r2SCAN+U+rVV10 run on Fe2Ge2O3Cl8 [P-3, no. 147] finished: net magnetic moment μ = 0.00 μ_B/atom
r2SCAN+rVV10 run on MoAu3P2 [P4/mmm, no. 123] finished: net magnetic moment μ = 0.00 μ_B/atom
r2SCAN+rVV10 run on PtSnO3(CO3) [P1, no. 1] finished: ΔHf = -1.14 eV atom⁻¹
r2SCAN+DMFT at 600 K with a fixed double counting, paramagnetic run on LiMn2Hg [Fm-3m], double counting: fixed, bands: r2scan, kelvin: 600 finished: charge gap of the paramagnetic DMFT solution = 0.0 eV, largest long-lived local moment of the paramagnet along a single axis from dynamical mean-field theory = 3.68 μ_B, largest unscreened (instantaneous) local moment along one axis within DMFT = 3.78 μ_B
HSE06 run on InWN3 [Cmme, no. 67] finished: theoretical smallest valence-to-conduction band separation at the same k-point = 1.94 eV
r2SCAN+rVV10 run on KTiTe2 [R-3m, no. 166] finished: ΔHf = -1.03 eV atom⁻¹
r2SCAN+rVV10 run on AuP [Imma, no. 74] finished: ΔHf = -0.10 eV atom⁻¹
r2SCAN+U run on CuZnO2 [C2/m, no. 12] finished: net magnetic moment μ = 0.00 μ_B/atom
r2SCAN run on ScPtSi [P-62m] finished: net magnetic moment μ = 0.00 μ_B/atom
r2SCAN run on boron carbide [Cmc21, no. 36], (0 1 1) surface (remark: may be polar) finished: surface energy per unit area = 3.71 J/m2
r2SCAN+U run on TiVSiO5 [C2/c] finished: energy gain of the most stable altermagnetic configuration over the lowest non-altermagnetic one = -10.6 meV per magnetic atom
r2SCAN run on Mn3ReO8 [P-3m1] finished: mean atomic volume = 10.3 A^3/atom
r2SCAN run on chalcopyrite NaPN2 [I-42d], (101) surface (remark: may be polar) finished: surface energy per unit area = 1.99 J/m2
r2SCAN+U run on Mn2SiO6 [Pbcn, no. 60] finished: K0 = 260 GPa
r2SCAN run on MnZn2As2 [Ima2] finished: theoretical smallest valence-to-conduction band separation at the same k-point = 0.27 eV
r2SCAN run on K2MgGeTe4 [I-42m, no. 121] finished: ΔHf = -0.86 eV atom⁻¹
r2SCAN run on Er2Fe14Co3 [P63/mmc, no. 194] (remark: 4f moments left out) finished: net magnetic moment μ = 2.17 μ_B/atom
r2SCAN run on Ba6Zn4N3 [P-3, no. 147], no spin finished: crystal density = 5.14 g/cc, E_coh per atom = 2.93 eV atom⁻¹, total DOS at the Fermi energy = 0.364 per eV per atom
r2SCAN run on TiMo3N4 [P-3m1] finished: G-modulus = 213 GPa, E-modulus = 531 GPa
r2SCAN run on Hf2TaC [P-3m1, no. 164] finished: net magnetic moment μ = 0.00 μ_B/atom
r2SCAN+rVV10 run on BeSi2O5 [C2/m, no. 12] finished: ΔHf = -3.01 eV atom⁻¹
r2SCAN run on Ba5CuC2O2 [Cm, no. 8] finished: crystal density = 4.90 g/cc, E_hull (compound itself excluded from the hull) = 55 meV/atom, E_coh per atom = 4.60 eV atom⁻¹, total DOS at the Fermi energy = 0.17 per eV per atom
r2SCAN+U run on BaCaCo4O7 [Pna21, no. 33] finished: ΔHf = -1.84 eV atom⁻¹
HSE06 run on Tl4SiO4 [P42/n] finished: theoretical bandgap energy = 2.45 eV
r2SCAN run on TiTa2O6(O2) [F222, no. 22] finished: ΔHf = -2.71 eV atom⁻¹
r2SCAN+U run on Ni3HfO5 [P21/c, no. 14] finished: mean atomic volume = 10.6 A^3/atom
r2SCAN run on bismuth oxyfluoride [P4122, no. 91] finished: net magnetic moment μ = 0.00 μ_B/atom
r2SCAN+rVV10 run on Ag3As2 [P2/m, no. 10] finished: net magnetic moment μ = 0.00 μ_B/atom
r2SCAN run on Fe2BP [P21, no. 4] finished: crystal density = 6.71 g/cc, E_hull (compound itself excluded from the hull) = 322 meV/atom, E_coh per atom = 4.76 eV atom⁻¹, total DOS at the Fermi energy = 0.37 per eV per atom
r2SCAN+U+rVV10 run on TiW2O7 [Cmmm] finished: ΔHf = -2.29 eV atom⁻¹
r2SCAN run on Li2CoN [P-3m1, no. 164] finished: G-modulus = 45 GPa, E-modulus = 112 GPa
r2SCAN+rVV10 run on CuAl2Sn2P5 [P1, no. 1] finished: ΔHf = -0.34 eV atom⁻¹